Simulation summary

Formula & Case & Method & Remark & Mean Born effective charge of Ti [e] & Mean Born effective charge of Hf [e] & Mean Born effective charge of Zr [e] & Mean Born effective charge of O [e] \\
\hline
tetragonal (P42/nmc) Hf0.5Zr0.5O2 with Ti on 12.5% of the cation sites & clamped to the polar phase's (111) plane at -2% biaxial strain, in its own lowest orientation, one quasi-random Hf14Zr14Ti4O64 cell & r2SCAN+rVV10 & the tetragonal cell is distorted, and is tetragonal only on average & 5.34 & 5.32 & 5.36 & -2.67 \\